1. Na3LiS4 [P-3m1], -2.4% biaxial strain in the (0001) plane: MS2 calculated bandgap 1.9 eV
2. Zr2TiSnTe8 [P2/m]: DFT-LDA calculated bandgap 0.0 eV
3. monoclinic Mg₂CdZn₃O₆ [#8], -2.25% uniaxial strain along [001]: GGA-PBEsol calculated bandgap 1.1 eV
4. YTiZr2 [P3m1]: MACE-MPA-0 (machine-learned potential) (remark: without LO-TO splitting) ω_max(Γ) 156 cm-1